- ordered In<sub>0.2</sub>Al<sub>0.8</sub>As<sub>0.2</sub>Sb<sub>0.8</sub> (No. 160): MS1 (remark: doubtful: it includes the strain energy of another functional's geometry) formation energy -0.24 eV per atom
- Ba2MgUO6 (Fm-3m), neutral Mg-on-U antisite, 40-atom cell, from the pure elements: DFT (r2SCAN) (remark: doubtful: it includes the strain energy of another functional's geometry) E<sub>form</sub> 13.15 eV
- Ag<sub>4</sub>BiSb (No. 216): DFT (r2SCAN) lattice constant a 7.988 Å
- Ta3NbRu2 (Amm2): r2SCAN+D3(BJ)-ATM+SOC energy relative to the composition-weighted average of Ta<sub>2</sub>Ru and Nb<sub>2</sub>Ru in their I4/mmm forms -0.357 meV per atom